- WSi2C3 (space group P3m1, trigonal): TM density of electronic states g(E) within roughly 0.4 eV on either side of the Fermi level 0.311 states/eV per atom